{"compound": "Zr₃As", "space_group": "I4̄, tetragonal", "method": "PET-OMat-S (machine-learned potential)", "atomic volume [Å³ per atom]": 20.9}